| Crystal | Space group | System | Method | Remark | Net magnetic moment [μB/atom] |
|---|---|---|---|---|---|
| CrAg3S4 | P-43m | - | MS2 | - | 0.19 |
| NaMoTl2F6 | Fm-3m | biaxially strained by +2% in the (111) plane | r²SCAN | - | 0.30 |
| Sr2K2NiO2S2 | I4/mmm | constrained to the Sr2K2NiO2Se2 lattice | PBEsol+U | - | 0.22 |
| ordered CuSn0.5Si0.5O3 | Pmm2 | - | PBEsol | not the ground state; doubtful: it relaxed to a cell whose proportions differ from the given one's by over 8% | 0.19 |
| Na3UO4 | I4/mmm | - | HSE06 | - | 0.12 |
| ordered VSeBr0.25Cl0.75 | Cm | - | HSE06+D3(BJ) | - | 0.67 |
| Dy2CN2O2 | P-3m1 | constrained to the La2CN2O2 lattice | PBEsol+SOC | - | 1.40 |
| CoNiCu | P4mm | - | vdW-DF-cx | - | 0.71 |
| wurtzite MnTe | P63mc | - | r2SCAN+rVV10 | not the ground state | 2.50 |
| VTe2 | P-6m2 | +2% biaxial strain in the (0001) plane, other dimensions held | SOGGA | - | 0.31 |
| VNi2 | Cmcm | - | HSE06 | - | 0.44 |
| Sc2CoAg | P4/mmm | at p = 1.5 GPa | LDA | - | 0.06 |